Calculated properties

crystal; method; remark; result
Hf5Si3 on top of Si (111), with Sn segregated at the interface; r2SCAN; -; interfacial energy per unit area (γ_int) 1.17 J m⁻²
HfSiO4 (110) (I4_1/amd)/NbN (100) (Fm-3m) junction; r2SCAN+rVV10; this method missed its lab check; film's through-thickness static dielectric constant κ 11.4